DFT results

With MS0, we obtain for LaMnAsO6 (P312) (on the lattice of LaMnSbO6) a maximum atom-resolved spin moment of 2.744 Bohr magnetons.
Calculations on vanadium ditelluride (No. 187) (+2% (0001) biaxial strain, out-of-plane dimension fixed) with r2SCAN+rVV10 yield a mean nearest-neighbor separation of 2.728 Å, a distance from vanadium to the closest atom in its first coordination shell of 2.727 Å and a longest V bond length in the first coordination shell of 2.730 Å.
With DSH, we obtain for Sn4AsBr5 (No. 12) a calculated electronic band gap of 1.1 eV.
Calculations on LaAuGe2 (lanthanum gold germanide) (No. 166) with r2SCAN+rVV10 (remark: doubtful) yield a ħω_p (directional average) of 3.105 eV, an intraband plasma frequency ωp (E ∥ ab) of 3.272 eV and a Drude plasma energy ħω_p along the c axis of 2.741 eV.
Calculations on Cs3RbLi2P2 (Pm) (+3% uniaxial strain along [100], other dimensions held) with DFT-PBEsol (remark: doubtful) yield a relative permittivity εr (electronic contribution, averaged over directions) of 6.447 and a direction-averaged n(0) of 2.539.
Calculations on CaAu4ZnIn intermetallic (No. 119) with hybrid DFT (HSE06) yield a calculated electronic band gap of 0.0 eV.
Calculations on BaScZn4 intermetallic (No. 47) with PBEsol+SOC yield a mean density of states in a window of roughly ±0.2 eV centred on EF of 0.709 states/eV per atom.
With DFT-PBEsol, we obtain for MgTiRhTl (F-43m) (remark: without LO-TO splitting) a maximum zone-center phonon frequency (no LO-TO splitting) of 298 cm-1.
With rVV10, we obtain for ZrTe2S (No. 11) an E_form of -0.9 eV/atom.
With hybrid DFT (HSE06), we obtain for Cd4HgSe5 (cadmium mercury selenide) (No. 160) (at 8 GPa) (remark: without LO-TO splitting) a maximum zone-center phonon frequency (no LO-TO splitting) of 229 cm-1.
With MS2, we obtain for GaAlAs2 (gallium aluminum arsenide) (No. 11) a calculated electronic band gap of 0.6 eV.
With PET-OMat-S (machine-learned potential), we obtain for TiRuNiZn intermetallic (No. 47) a mean atomic volume of 13 A^3/atom.